Simulation summary

Task: estimate the MACE-MPA-0 (machine-learned potential) result for B2 MgSc [Pm-3m].
Answer: cell volume per atom 23 Å³/atom

Q: What does DFT (PBE) give for the (001) surface plane of O$_4$TiW [P2$_1$/c] (5.0 Å slab)?
A: The surface energy is 0.8 J/m².

Task: estimate the DFT (r2SCAN) result for the (111) surface plane of Cu$_3$Ni [Pm-3m] (8.2 Å slab).
Answer: average DOS within approximately ±0.2 eV of the Fermi level 0.459 states/eV per atom

Task: estimate the DFT (PBEsol) result for BrCl$_3$Cs$_3$I$_2$Rb$_3$ [Cmm2].
Answer: static k value 9

Task: estimate the DFT (PBE) result for CdO$_2$Zn [Cmmm].
Answer: bulk modulus B$_0$ 101 GPa

Task: estimate the DFT (PBEsol) result for CaCu5-type SrCu5 [P6/mmm].
Answer: formation energy 0.0 eV/atom

Task: estimate the DFT (LDA) result for a neutral W-on-Te antisite defect in a sheet of Te$_2$W (36-atom host supercell) (remark: doubtful: the moment doesn't fit the electron count, so bands are partly filled on this k-mesh).
Answer: net spin magnetisation per cell 1.036 μB and maximum site-projected spin moment 0.502 μB

Q: What does PBE+D3(BJ) give for a 2D sheet of MoSe$_4$W [Pmma] (2L)?
A: The cleavage energy is 0.6 J/m².

Q: What does DFT (PBEsol) give for the (110) surface plane of AuInSn$_2$ [P4/mmm] (4.8 Å slab)?
A: The workfunction is 4.3 eV.

Task: estimate the HSEsol result for C at the N position (next to 1 Ga and 3 In) in Al$_2$Ga$_3$InN$_6$ [P3m1] (dopant: C, 16.7%).
Answer: computed energy gap between occupied and unoccupied states 0.000 eV

Q: What does DFT (LDA) give for CsMnP [P4/nmm]?
A: The net magnetic moment μ is 0.5 Bohr magnetons per atom.

Q: What does DFT (PBEsol) give for TaNbC [P3m1] (remark: without LO-TO splitting)?
A: The highest Γ-point phonon frequency is 653 cm^-1.